Computed values

ωB97M-V//ωB97X-D3(BJ) run on Cr(CO)4⁻ + NH3 dissociation channel of gas-phase Cr(CO)4(NH3)⁻ (remark: not checked against measurements) finished: dissociation energy at 0 K = 0.69 eV
ωB97M-V//ωB97X-D3(BJ) run on gas-phase dissociation Sn(MeCp)2⁻ (rearranged) → Sn(MeCp)⁻ (rearranged) + MeCp (remark: not checked against measurements) finished: dissociation energy at 0 K = 2.22 eV
ωB97M-V//ωB97X-D3(BJ) run on gas-phase dissociation PdF(hfac)⁻ → Pd(hfac) + F⁻, hfac: hexafluoroacetylacetonato (remark: not checked against measurements) finished: dissociation energy at 0 K = 3.09 eV
ωB97M-V//ωB97X-D3(BJ) run on gas-phase unimolecular decomposition of the Fe(C6H6)(C4H6) cation to the Fe(C4H6) cation and neutral C6H6, ligand: butadiene (remark: not checked against measurements; the double hybrid and the other functionals disagree) finished: dissociation energy at 0 K = 2.23 eV
ωB97M-V//ωB97X-D3(BJ) run on gas-phase dissociation CoCp(CO)(NMe3)⁻ (in loosely held pieces) → Co(CO)(NMe3) + Cp⁻ (remark: not checked against measurements; spin-contaminated) finished: dissociation energy at 0 K = 1.59 eV
ωB97M-V//ωB97X-D3(BJ) run on the gas-phase dissociation Ti(SiH3)(NMe2)3⁺ (rearranged) → Ti(NMe2)3⁺ + SiH3 (remark: not checked against measurements) finished: dissociation energy at 0 K = 2.29 eV
ωB97M-V//ωB97X-D3(BJ) run on the gas-phase dissociation TiCl3(dmp)⁻ → TiCl3⁻ + dmp, dmp: 3-dimethylaminopropyl (remark: not checked against measurements) finished: dissociation energy at 0 K = 2.69 eV
ωB97M-V//ωB97X-D3(BJ) run on the gas-phase dissociation La(OH)(OEt)2⁺ → La(OEt)2 + OH⁺ (remark: not checked against measurements) finished: dissociation energy at 0 K = 10.02 eV
ωB97M-V//ωB97X-D3(BJ) run on dissociation of gaseous WF5(NiPr2)⁻ into WF5 and NiPr2⁻ (remark: not checked against measurements) finished: dissociation energy at 0 K = 4.87 eV
ωB97M-V//ωB97X-D3(BJ) run on the gas-phase dissociation VCl3(NiPr2)⁻ → VCl2(NiPr2) + Cl⁻ (remark: not checked against measurements) finished: dissociation energy at 0 K = 2.58 eV
ωB97M-V//ωB97X-D3(BJ) run on the gas-phase dissociation Mg(SiMe3)Cl⁺ → Mg(SiMe3) + Cl⁺ (remark: not checked against measurements) finished: dissociation energy at 0 K = 9.94 eV
ωB97M-V//ωB97X-D3(BJ) run on gas-phase unimolecular decomposition of the Cr(CO)4(N2) cation to the Cr(CO)3(N2) cation and neutral CO (remark: not checked against measurements; far from the other functionals; the double hybrid and the other functionals disagree; a ground state's spin is unsure) finished: dissociation energy at 0 K = 0.47 eV